{"formula": "a Si dangling bond (backed by two Si and one O) with added SH near the interface of SiO2 on Si0.75Ge0.25(001) strained to Si", "case": "0.8 Å into the Si0.75Ge0.25 from interface 2", "xc": "r²SCAN", "remark": "one site in one model; the site was built around H, so may be tight; a lower structure may be missing; not checked against measurements", "passivation reaction energy (negative if exothermic) exchanging atoms with orthorhombic S8 and H2 molecules (Fermi level at mid-gap of Si0.75Ge0.25) [eV]": -0.13, "passivation reaction energy (negative if exothermic) from H2S, releasing 1/2 H2 (Fermi level at mid-gap of Si0.75Ge0.25) [eV]": 0.15}
{"formula": "C dangling bond (backed by three Si, a C adatom over a second-layer C) with added SH near the interface of SiO2 on the polar faces of 4H-SiC", "case": "0.4 Å into the amorphous SiO2 from interface 1, the Si face, (0001), of 4H-SiC against SiO2", "xc": "HISS", "remark": "one site in one model; the site was built around H, so may be tight; a lower structure may be missing; the passivant also bonds to other atoms; the defect moves or rebonds away from this site; not checked against measurements", "passivation reaction energy (negative if exothermic) exchanging atoms with orthorhombic S8 and H2 molecules (Fermi level at mid-gap of 4H-SiC) [eV]": -0.69, "passivation reaction energy (negative if exothermic) from H2S, releasing 1/2 H2 (Fermi level at mid-gap of 4H-SiC) [eV]": -0.19}